| Formula | Symmetry | Method | Remark | Magnetization M [Bohr magnetons per atom] | expt. |
|---|---|---|---|---|---|
| Ca3AsN | Pnma | r²SCANh | - | 0.00 | - |
| K2NaSbF6 | Fm-3m | DFT-r2SCAN | - | 0.00 | - |
| Mn2O5 | Cmmm | r²SCAN+U | the magnetic order is undecided | 0.00 | - |
| Sr2LuNbO6 | I4mm | DFT-r2SCAN | - | 0.00 | - |
| Ni₆MnGe | Fm-3m, #225 | r²SCAN+rVV10 | - | 0.79 | - |
| GaPb₂SbO₆ | R3, #146 | r²SCAN+rVV10 | - | 0.00 | - |
| ZrNiCl₆ | R-3, #148 | r²SCAN+U | - | 0.00 | - |
| CoTeO₄ | P-42₁m, #113 | r²SCAN+rVV10 | - | 0.00 | - |
| Al₉Co₂La | P6/mmm, #191 | DFT-r2SCAN | - | 0.00 | - |
| γ-Ge3N4 | Fd-3m | DFT-r2SCAN | - | 0.00 | - |
| cubic perovskite FeKF₃ | - | DFT-r2SCAN | - | 0.00 | - |
| Hg₄GdLi₄ | I4/mmm, #139 | DFT-r2SCAN | - | 0.85 | - |
| ordered Cd₀.₇₅Zn₀.₂₅Se | I-42m, #121 | r²SCAN+rVV10 | - | 0.00 | - |
| tetragonal Mn₂Sb | P4/nmm, #129 | DFT-r2SCAN | the magnetic order is undecided | 0.29 | saturation moment per atom = 0.624 μB |
| Pt₃S₂Cl₂ | Immm, #71 | r²SCAN+D4 | - | 0.00 | - |
| FeCsGe₂O₆ | P1, #1 | r²SCAN+U | - | 0.00 | - |